DFT results

Calculations on the reaction C(CH3)3* → H* + CH2C(CH3)2(g) (β-hydride elimination; the group's β H atom goes to the Ge atom that bore the alkyl) at the two atoms of one dimer (Ge-C(CH3)3 and Ge-H) on otherwise H-terminated Si(001)-(2×1) with a top layer of Ge (A = 2.36 nm² per surface cell) with RPBE//r2SCAN+rVV10 (remark: not checked against measurements) yield an E_rxn to fully separated products of 0.31 eV.